Simulation summary

r²SCAN+rVV10 run on Au(100) + 3.0 I/nm² (adsorbed on the bare surface), A = 1.34 nm² per surface cell (remark: from a provisional projection) finished: mean I-Au ICOHP (added I bonded to 2 Au) = -1.55 eV, mean I-Au bond order ICOBI (added I bonded to 2 Au) = 0.29
RPBE on r²SCAN geometries run on ruthenium aluminide (space group Pm-3m), vacancy-assisted vanadium migration, initial configuration V on Ru site plus V(Ru), ground-state pair has V shifted to the Al site (remark: not checked against measurements; an upper bound; activation energies built on it missed their lab check) finished: migration barrier (in all three dimensions) = 2.02 eV, top of the highest hop in which the guest moves (above the lowest guest-vacancy pair) = 1.75 eV
HSE06 on r²SCAN geometries run on Ga-Zn-O in the amorphous phase (Ga:Zn at. ratio 1:5), nearest metal to an H on metal at an O vacancy holding one H (charge +1) (remark: such values missed their lab check; a learned potential made the glass; some sites include a lasting rearrangement of the glass) finished: size of the quadrupole coupling C_Q of ⁷¹Ga (highest of 10 sites where that is Ga) = 30.6 MHz, scatter (1σ) of the size of the quadrupole coupling C_Q of ⁷¹Ga (over 10 sites where that is Ga) = 7.5 MHz
PBEsol run on aminated monoclinic-phase HfO2(001) surface with 3.8 nm⁻² bridging NH2 plus 3.8 nm⁻² bridging OH, band of the symmetric N-H stretch of NH2 bonded to two Hf (3 modes per cell) at the reacting site before the step N-H* + HfCl4 → N-HfCl3* + HCl, A_cell = 1.1 nm² (remark: such values missed their lab check in r2SCAN+rVV10) finished: harmonic wavenumber (intensity-weighted mean) = 3397 cm-1
r²SCAN on HSE06 geometries run on BN (space group F-43m), Co on B's site, charge -1, spin 3/2, about Td symmetry, nucleus: N with 3 B at 1.50 Å and 1 Co at 1.82 Å, 1.82 Å from the atom with the most spin, mean of 4 alike (remark: in a test radical the isotropic part was over 25% off the all-electron value) finished: isotropic ¹⁴N hyperfine coupling a = 2.58 MHz, axial ¹⁴N hyperfine coupling b (A∥ = a + 2b) = 1.95 MHz
HISS run on extra N atom at an interstitial site near the SiO2/Si3N4 interface, 1.1 Å into amorphous SiO2 from interface 2, bonded to 1 N + 1 Si at charge +1 and to 3 Si at charge -3 (remark: one site in one model; includes a wider rearrangement of the stack; the defect moves or rebonds away from this site; not converged with the cell's size; the same calculation in HSE06 missed its lab check) finished: effective correlation energy U (charge -1) = 3.05 eV
rev-vdW-DF2//r²SCAN+rVV10 run on O2 adsorbed on Ge(100)-(2×1) with one SH and one H per dimer, all SH on the same side of the row, coverage 0.78 per nm², reacted: 2 of its O on 1 Ge, inserted into a surface bond, and in the surface 1 Ge-Ge bond opened (remark: not checked against measurements; other products may be lower) finished: reactive adsorption energy from the gas (negative if exothermic) = -1.46 eV
binary-encounter-Bethe (BEB) theory on G0W0 levels//ωB97X-D3(BJ) run on gaseous SnMe3(CH2SiMe3), name: trimethyl(trimethylsilylmethyl)tin (remark: this method missed its lab check) finished: peak total electron-impact ionization cross section = 30.6 Å²
HISS run on 4H-silicon carbide (space group P6_3mc), vacancy-F pair (V_Si–F_i), Si_h site, net magnetic moment 0 μB when the charge is +1 and 1 μB when it is 0 (remark: the same atoms are lower as another defect; the spin is unsure) finished: mass-weighted displacement ΔQ between the charge states (+1/0) = 1.34 amu^½ Å, largest displacement of an atom between the charge states (+1/0) = 0.24 Å
r2SCAN run on β-Ga2O3 (space group C2/m), In on Ga's site next to a vacancy of Ga, charge -3, on the Ga site with 4 O at 1.84 to 1.87 Å, the Ga site with 4 O at 1.84 to 1.87 Å, the Ga site with 4 O at 1.84 to 1.87 Å and the Ga site with 6 O at 1.94 to 2.08 Å (remark: such values missed their lab check, which had only other elements) finished: initial-state Ga 2p binding-energy shift from the perfect crystal (one atom 1.5 Å from the defect's centre) = -1.14 eV, initial-state Ga 2p binding-energy shift from the perfect crystal (one atom 1.9 Å from the defect's centre) = -1.42 eV
r²SCAN with semicore states run on amorphous In-Ga-Zn oxide (In:Ga:Zn = 1:4:1), Ga atom (bonded to 5 O at 1.84 to 2.22 Å), defect-free, quenched sample 4 (remark: such values missed their lab check; a learned potential made the glass) finished: quadrupole coupling C_Q of ⁷¹Ga = -6.8 MHz
r²SCAN on HSE06 geometries run on hexagonal lanthana, Ni incorporated on the La sublattice (Ni_La), charge +1, spin 2, about Cs symmetry, nucleus: La with 7 O at 2.37 to 2.76 Å, 3.93 Å from the atom with the most spin, mean of 2 alike (remark: hardly checked against measurements for such a metal; a lower, rearranged state exists; the isotropic part lacks core polarization) finished: isotropic ¹³⁹La hyperfine coupling a = 5.09 MHz, axial ¹³⁹La hyperfine coupling b (A∥ = a + 2b) = 1.28 MHz
r²SCAN with a full core hole run on In-Zn-O in the amorphous phase (In:Zn at. ratio 1:5), O atom (neighbours Zn at 1.89 Å (which has 4 O), Zn at 1.95 Å (4 O), Zn at 1.97 Å (4 O), Zn at 2.07 Å (4 O); 3.86 Å from the defect) at an O vacancy (charge 0; the missing O was bonded to 2 In and 2 Zn; nearest metals In at 1.5 Å, Zn at 2.0 Å, In at 2.5 Å, Zn at 2.5 Å and Zn at 3.3 Å), broadening of 1 eV, energy axis shifted so the ZnO peak matches experiment (remark: such values missed their lab check; a learned potential made the glass; includes a lasting rearrangement of the glass) finished: onset of the O K-edge absorption (where the cross-section reaches 0.25 Mb) = 532.03 eV, centroid of the O K-edge absorption (over 528 to 548 eV) = 538.63 eV, peak energy of the O K-edge absorption (1st of 2 peaks) = 535.8 eV, peak energy of the O K-edge absorption (2nd of 2 peaks) = 541.9 eV
PBEsol ΔSCF on r²SCAN geometries run on m-zirconium dioxide, F-Mg pair (F_O–Mg_Zr), charge -1, on the O site with 3 Zr at 2.05 to 2.16 Å, atom: Mg with 6 O at 2.02 to 2.51 Å and 1 F at 2.17 Å, part of the defect (remark: such values missed their lab check, which had only other elements; the frozen core may make Mg's shifts 10 to 20% too large) finished: core-level Mg 2p binding-energy shift (relative to Mg on Zr's site at charge -2) = 0.38 eV
PBEsol run on Q³ α-cristobalite SiO2(101) surface (4.9 SiOH nm⁻²), band of the bend of CH bonded to two C and Hf (the 2nd highest in wavenumber of 6 such; 2 modes per cell) at the reacting site before the step O-Hf(C5H5)2Cl* + H2O → O-Hf(C5H5)2(OH)* + HCl (earlier: HfCp2Cl2 binds at O-H and loses Cl as HCl), A_cell = 1.6 nm² (remark: such values missed their lab check in r2SCAN+rVV10) finished: harmonic wavenumber (intensity-weighted mean) = 1229 cm-1
LAK on r²SCAN geometries run on GaAlAs2 (P-4m2) with Si on 3.12% of the Ga sites (3.4×10²⁰ cm⁻³), ordered alloy, periodic array of neutral dopants, at the undoped r2SCAN lattice, no spin-orbit coupling (remark: not checked against measurements) finished: shift of the valence band edge on doping (aligned at the host's cores) = -0.023 eV, spectral weight kept by the valence band edge = 99 %, share of the valence band edge on Si = 0.1 %, shift of the conduction band edge on doping (aligned at the host's cores) = -0.075 eV, spectral weight kept by the conduction band edge = 94 %, share of the conduction band edge on Si = 4.5 %
HSE06 on r²SCAN geometries run on an extra Pt atom in amorphous InGaZnO4, charge +3, Fermi level at mid-gap, mean over cells' lowest sites (remark: not checked against measurements; a learned potential made the glass) finished: solution energy (against a free Pt atom) = -4.66 eV
HSE06 run on luzonite-type Ga0.75Al0.25As, K incorporated on the Ga sublattice (K_Ga), alloy with ordered site occupancies finished: distance from the K atom to its nearest neighbour, As (charge -2) = 2.90 Å, displacement of the K atom from the lattice site (charge -2) = 0.84 Å
LAK on r²SCAN geometries run on InGaZnO4 (R3m) with P on 11.1% of the Zn sites (1.4×10²¹ cm⁻³), crystal with Ga and Zn in separate layers, periodic array of neutral dopants, at the undoped r2SCAN lattice, site symmetry m, no spin-orbit coupling (remark: not checked against measurements; the host is distorted throughout the cell; another form is close in energy, and other methods may prefer it; the valence band edge is ill-defined) finished: shift on doping of the lowest level into which the valence band edge splits = -0.259 eV, spectral weight of the lowest level into which the valence band edge splits = 16 %, shift on doping of the second-lowest level into which the valence band edge splits = 0.034 eV, spectral weight of the second-lowest level into which the valence band edge splits = 21 %, shift on doping of the third-lowest level into which the valence band edge splits = 0.216 eV, spectral weight of the third-lowest level into which the valence band edge splits = 15 %
DD-PBE0 on r²SCAN geometries run on one additional Mo atom in an sp²-bonded amorphous BN network, charge state +2, E_F at midgap, averaged over the lowest-energy site of each cell (remark: not checked against measurements; the glass is a bond-switching model; the glass settled further in some cells) finished: solution energy (against a free Mo atom) = -2.75 eV
r2SCAN run on B occupying a lattice site of Si with additional H near the interface between a film of Si4O5N2 and its Si(001) substrate, 1.1 angstroms inside the silicon from interface 1 (remark: one site in one model; one charge is only metastable; includes a wider rearrangement of the stack; the same calculation in HSE06 missed its lab check) finished: transition level above valence band of Si (+2/+1) = 1.46 eV, transition level above valence band of Si (+1/0) = -2.50 eV
r²SCAN with HSE06 band edges run on ordered In0.25Al0.75As (space group P-43m), vanadium incorporated on the Al sublattice, alloy with ordered site occupancies (remark: such peaks were too low in GaN; this method missed its lab check on levels) finished: emission peak if radiative (hole capture at charge -1) = 1.47 eV
harmonic transition-state theory on rev-vdW-DF2 run on CHC* → CH* + C* over the Si-terminated HfSi(210) surface, axes b < c < a (remark: this method missed its lab check on barriers; the surface itself rearranges) finished: log10 of the backward rate constant in s⁻¹ (300 °C, per site at unit coverages) = 1.7
PBEsol at r²SCAN's lattice run on zinc telluride, Al incorporated on the Zn sublattice (Al_Zn), q = +1, point group T_d finished: mean distance from Al to 4 Te neighbours (for the defect's Al, 64-site cell, one k-point) = 2.661 Å